First-principles data

1. Y3SbO6 [R-3]: AM05 electron effective mass 2.83 m_e
2. InGa₄AlP₆ [Pmm2, no. 25], [001] axis strained uniaxially by +1%: HSE electron effective mass 0.38 m_e
3. titanium trisulfide [P2₁/m, no. 11], applied [010]–[001] shear of +4.5%: SCAN+rVV10 electron effective mass 0.87 m_e
4. HgZn₄Te₅ [R3m, no. 160]: WC electron effective mass 0.05 m_e
5. Sr3Ga2O6 [I4/mmm]: vdW-DF electron effective mass 0.30 m_e
6. AgCdF3 [Pm-3m]: r²SCAN electron effective mass 0.46 m_e
7. AgCdPS4 [I-4]: r²SCAN electron effective mass 0.29 m_e
8. Li₆PO₅F [F-43m, no. 216]: r²SCAN electron effective mass 0.67 m_e
9. C₄H₁₀F₄SiS₂ [P2₁/c, no. 14]: r2SCAN+D3(BJ) electron effective mass 1.32 m_e
10. Mg₂YSbO₆ [R3, no. 146], lattice fixed to that of Mg₂YBiO₆: r²SCAN electron effective mass 0.44 m_e
11. C₁₂H₁₄Cl₄N₄O₂Pt [P-1, no. 2]: r2SCAN+D3(BJ) electron effective mass 2.79 m_e
12. CHBr₃ [P6₃, no. 173], at p = 8 GPa: GLLB-SC electron effective mass 0.74 m_e